Within DFT-r2SCAN, the (110) surface of TiTaWAl [P4mm] (11.5 Å film) is found to have a surface energy γ of 2.46 J/m2.

rhombohedral Ag1 Bi1 Sr1 (11-20) [R-3m, no. 166] (5.0 Å film) was studied in SevenNet-0 (machine-learned potential), where its surface energy γ equals 0.48 J/m2.

trigonal Ag1 Al3 Cu1 (10-10) [P-3m1, no. 164] (11.0 Å film) was studied in r2SCAN+SOC (remark: doubtful: it includes the strain energy of another functional's geometry), where its surface energy γ equals 1.27 J/m2.

tetragonal Cd1 Ge1 N2 (110) [I-42d, no. 122] (3.5 Å film) was studied in PET-OMat-S (machine-learned potential), where its surface energy γ equals 1.18 J/m2.

orthorhombic Cd1 Pb2 Te3 (001) [Immm, no. 71] (13.2 Å film) was studied in HISS (remark: doubtful: it includes the strain energy of another functional's geometry), where its surface energy γ equals 0.26 J/m2.

Within DFT-r2SCAN, the (001) surface of YRe4Si2 [P42/mnm] (4.1 Å film) is found to have a surface energy γ of 2.94 J/m2.

monoclinic Au6 In3 Sb2 (001) [P21/c, no. 14] (4.9 Å film) was studied in OFR2 (remark: doubtful: it includes the strain energy of another functional's geometry), where its surface energy γ equals 0.54 J/m2.

orthorhombic Ir2 S3 (010) [Pbcn, no. 60] (9.0 Å film) was studied in vdW-DF2 (remark: doubtful: it includes the strain energy of another functional's geometry), where its surface energy γ equals 1.19 J/m2.